Calculated properties

alpha-Ti$_{2}$O$_{3}$ / PBEsol+DMFT / largest lasting moment of a d shell in the paramagnet 0.140 μB / largest instantaneous moment of a d shell 1.329 μB